Simulation summary

## the Σ11 (113)[1-10] symmetric tilt grain boundary in rock-salt TaC
DFT-PBEsol results
remark: not checked against measurements
W_sep (work of separation): 4.71 J/m²

## CsCl-structured RuSi(110) on both sides of 6.7 O atoms per square nanometre, sequence from the lowest layer up, close-packed atomic rows parallel to each other
DFT-PBEsol results
remark: the same calculation in r2SCAN missed its lab check; an idealized interface; the parted faces rebuild; a lower structure may exist
work of separation for the easiest cleavage plane: 2.37 J/m²

## Σ19 (116)[11̄0] symmetric tilt grain boundary in CsCl-type RuAl
DFT-PBEsol results
remark: not checked against measurements; may not be converged
W_sep (work of separation): 4.06 J/m²

## the Σ3 (441)/(225)[1-10] asymmetric tilt grain boundary in CsCl-type NiAl
DFT-PBEsol results
remark: not checked against measurements; a lower structure may exist; the cut leaves faces that lie above the crystal's plain ones
W_sep (work of separation): 3.83 J/m²